Simulation summary

PBEsol ΔSCF on r2SCAN+rVV10 geometries predicts that a surface Zr atom (bonded to 6 O, and to Cl of the adsorbate; 1.6 Å below the adsorbate-free surface's top heavy atom) beside the adsorbed product of the step O-HfCl3* + H2O → O-HfCl2(OH)* + HCl (earlier: HfCl4 binds at O-H and loses Cl as HCl) on hydroxyl-covered monoclinic ZrO₂(1̄11) with a bridging OH density of 4.5 × 10¹⁴ cm⁻² (coverage 0.75 per nm²) (remark: its lab check passed, but had no case like this; its calibration, in a metal, may not carry over; the product may have lower forms; less sure for a transition metal in a compound) has a core-level Zr 3d5/2 binding energy (from the vacuum level of the adsorbate-free surface, calibrated to one measured line) of 185.63 eV.